Computed values

Calculations on La3In2Ge (lanthanum indium germanide) [P-3m1] with r2SCAN meta-GGA yield a formation energy of -0.7 eV per atom.
Calculations on Si substituting for Al (next to 6 Al, 6 Cu and 2 Ni) in Ir2NiCu2Al5 [Amm2] (1 in 20) with r2SCAN meta-GGA yield a density of states within about 0.4 eV of the Fermi level of 0.286 states/eV per atom.
With GGA-PBEsol, we obtain for a (1 0 0)-oriented surface of CaRu4Ge6 (calcium ruthenium germanide) [I-42m] (9.7 Å slab) a surface energy of 1.9 J/m².
With GGA-PBEsol, we obtain for a (1 0 0)-oriented surface of Hf6FeNi intermetallic [I4/mmm] (6.7 Å slab) a work function of 3.9 eV.
Calculations on the neutral Li_i defect in Rb3As2 (rubidium arsenide) [C2/c] (supercell size: 30 atoms) with r2SCAN meta-GGA yield a largest shift of a host atom of 0.730 Å.
Calculations on strontium zinc tantalate [P-3m1] with GGA-PBEsol yield a formation energy of -2.9 eV per atom.
Calculations on the (110) surface of Mg5NiZn4 [P4/mmm] (9.0 Å film) with r2SCAN meta-GGA yield a mean distance to the nearest neighbour of 2.725 Å.
With PET-MAD-S 1.6 (machine-learned potential), we obtain for the Sn_Ge defect (site 1 of 2) in Ge3Si5 [I-42m] (on 1 of 24 sublattice sites) a substitution energy of 0.5 eV.